DFT results

RPBE run on S_Co at the Σ11 (113)[1-10] symmetric tilt grain boundary in CaF2-type CoSi₂, one impurity atom per 0.94 nm² (remark: not checked against measurements; the solute relaxes over 1 Å off that site) finished: impurity segregation energy at the most favourable site with respect to a substitutional lattice site in bulk CoSi₂ (negative = exothermic) = -0.72 eV
DFT (r2SCAN) run on S substituting for Co at the coincidence interface of Si-terminated CoSi₂(111) with Ta-terminated WC-type TaN(0001), substitution at the most open Co site, coverage one solute per 0.86 nm², 7 and 12 surface cells matched, relative rotation 10.9°, TaN strained -2.2% and -2.2% (remark: not checked against measurements; an idealized interface, with no sites tried inside the TaN) finished: solute segregation energy, referenced to a substitutional site in bulk CoSi₂ (negative values favour segregation) = 0.02 eV